First-principles data

| Crystal | Space group | Case | Method | Remark | Electron effective mass [electron masses] |
|---|---|---|---|---|---|
| SbSBr (antimony sulfobromide) | Pnma | ε_biax = +2.4% in the (100) plane | PBE+D3(BJ) | doubtful: the k-points may have missed a band edge, or a crossing of bands | 0.40 |
| ordered W0.75Mo0.25Se1.75Te0.25 | P3m1 | - | LDA | - | 0.55 |
| MgCd2Te3 | P3m1 | +2.4% uniaxial strain along [11-20], other dimensions held | PBEsol | - | 0.08 |
| half-Heusler SnPtHf | - | - | LDA | - | 0.75 |
| GeSi2O6 | C2 | under uniaxial strain of -2% in the [100] direction | PBE | - | 0.54 |
| BiNaO2 | C2/c | under uniaxial strain of -0.75% in the [001] direction | PBE+D4 | - | 0.36 |
| ordered CaBr1.5Cl0.5 | Pm | under uniaxial strain of +2.4% in the [001] direction | r2SCAN | - | 0.78 |
| PdNa2C2 | P-3m1 | - | rSCAN | - | 0.23 |
| TiSiC2 | P3m1 | cell parameters taken from HfSiC2 | PBE | - | 1.01 |
| ferroelectric orthorhombic zirconium dioxide | - | under uniaxial strain of +0.8% in the [001] direction | r²SCAN+rVV10 | doubtful | 1.30 |
| Sr2BiTaO6 | Pmm2 | - | PBE | - | 2.10 |
| CaCN2 (calcium cyanamide) | R-3m | - | LDA | - | 0.58 |